First-principles data

## NbCrMnAl [F-43m]
r2SCAN meta-GGA results
average net Bader charge per Nb atom: 0.45 e
average net Bader charge per Cr atom: -0.27 e
average net Bader charge per Mn atom: -0.95 e
average net Bader charge per Al atom: 0.77 e